Calculated properties

| crystal | symmetry | theory | remark | E_form [eV/atom] |
|---|---|---|---|---|
| MgSnN₂ (magnesium tin nitride) | I4̄2d | mBEEF | doubtful: it includes the strain energy of another functional's geometry | -0.45 |
| Mg2Zn5Se7 | R3m | PET-OMat-S (machine-learned potential) | - | -0.86 |
| Ge₂P₃Si | P1̄ | r²SCAN+rVV10 | doubtful: it includes the strain energy of another functional's geometry | -0.06 |
| MoTa₂W₃ | Amm2 | PET-MAD-S 1.6 (machine-learned potential) | - | -0.10 |
| Zn3AsBr3 | Pm | DFT-PBEsol | - | -0.68 |
| AuNZr₃ | Pm3̄m | MACE-MPA-0 (machine-learned potential) | - | -0.99 |
| Ba2Te2SeS | P1 | DFT (r2SCAN) | - | -1.50 |
| BeTe (beryllium telluride) | P4₂/mnm | DFT-PBEsol | - | -0.28 |